DFT results

Compound	Space group	System	Theory	Remark	Theoretical E_g [eV]
Ti2Ni	I4/mcm	-	HSEsol	-	0.00
TaW2ReSe8	Pmm2	-	r2SCAN	-	0.00
Ti2VSn	P4/mmm	-	HSE06	-	0.00
Co4Pt5Zn	P4/mmm	-	WC	-	0.00
Ca3AgGa3Sn2	P-62m	(10-10) surface, 6.3 Å film	r2SCAN	-	0.00
Ti2Ni5Pd	I4/mmm	-	PBEsol	-	0.00
Ca3MnGa3Ge2	P-62m	(10-10) slab, 12.0 Å thick film	PBEsol	-	0.00
antimony phosphide (SbP)	P-1	-	HSE06+D3(BJ)	-	0.00
MgPd2Ga	Fm-3m	(110) slab, 6.5 Å thick film	BLYP	-	0.00
TaRuGe	P-6m2	(11-20) slab, 6.4 Å thick film	HSE06	-	0.00
RuCu5	C2/m	(100) slab, 15.4 Å thick film	HSE06	-	0.00
TaPdZn2	P4/mmm	-	WC	-	0.00
ordered Mg0.5Zn0.5S	Pnma	-	HISS	-	4.25
Ag4Sn	I4/m	(110) surface, 13.8 Å film	MS-PBEl	-	0.00
La4RuIr	Cmmm	(100) slab, 18.8 Å thick film	PBEsol	-	0.00
MgSc2MnO6	R-3	(11-20) slab, 10.5 Å thick film	LDA	-	1.00
YAu2	I4/mmm	(001) slab, 8.9 Å thick film	HSEsol	-	0.00
BaIrIn2	Cmcm	(001) slab, 8.1 Å thick film	HSE06	-	0.00
LaPdCuSn2	P2_1/m	(100) slab, 9.1 Å thick film	HSE06	-	0.00
Ta3IrRh2	P4/mmm	(101) slab, 11.0 Å thick film	r2SCAN	-	0.00
Y2NiZnO6	R-3	(11-20) slab, 10.9 Å thick film	HSE06	-	2.11
Ni2CuAl	Pmmm	-	HSE06	-	0.00
ordered Cd0.5Zn0.5S0.75Te0.25	R3m	(11-20) slab, 10.1 Å thick film	r2SCAN	-	1.70
Ti3Ir2NiIn2Al	Amm2	(010) slab, 6.3 Å thick film	PBEsol	-	0.00
Ba4FeCuO4F4	Cmmm	-	N12	-	0.00
RuAs3	P-1	(001) surface, 19.3 Å film	HSE06	-	0.00
TiRhAs	F-43m	-	vdW-DF3-opt2	-	0.85
NbVO5	P4/nmm	(100) slab, 13.5 Å thick film	r2SCAN	-	2.17
AuAg4	-	(001) film, about 10 Å thick ({100} on the underlying cubic axes), with Pd for the outermost Ag	mBEEF	-	0.00
VInO3	R3c	-	PBEsol+DMFT	-	1.14
CaLaSi2	-	film, in (001) orientation,, slab thickness of about 13 Å, surface indexed in the ordered cell	HSE06	-	0.00
Rb2Bi2O5	P1	-	HSE06	doubtful: the cells may differ in a second way, such as a distortion that only some of them made, so their differences needn't come from the stated change	3.04